| compound | space group | case | theory | surface energy [J/m²] |
|---|---|---|---|---|
| tetragonal Sc$_{3}$S$_{4}$ | I4/mmm | (100) surface | r²SCAN | 0.52 |
| tetragonal SnHfSc | P4/nmm | (001) surface | r²SCAN | 0.79 |
| monoclinic Nb$_{2}$Ca$_{4}$O$_{9}$ | P2$_{1}$/c | (10$\bar{2}$) surface | r²SCAN | 1.11 |
| trigonal Ga$_{2}$Ni$_{2}$Ge | P$\bar{3}$m1 | (02$\bar{2}$1) surface, non-spin-polarized | GGA-PBEsol | 1.21 |
| tetragonal bismuth copper oxysulfide | P4/nmm | (101) surface | r²SCAN+rVV10 | 0.76 |
| tetragonal Zn$_{16}$Hg$_{7}$Mg$_{8}$GeS$_{32}$ | P$\bar{4}$2m | (110) surface | r²SCAN | 0.43 |
| Ag2CuSbTe4 | I-42m | (112) surface | r²SCAN+rVV10 | 0.36 |
| MnFe4 | Fmmm | (117) surface | r²SCAN | 2.32 |